Simulation summary

G-phase Al16Ni7Ti6
functional: LDA (VWN)
electronic density of states near the Fermi level (within about 0.4 eV): 0.441 states/eV per atom